Computed values

Task: estimate the SevenNet-l3i5 (machine-learned potential) result for K2NaLiPbO4 [Cm] (remark: doubtful: the cell and its end members may not have kept one structure).
Answer: energy of mixing from K2Li2PbO4 and K2Na2PbO4 in the C2/m structure 56.27 meV/atom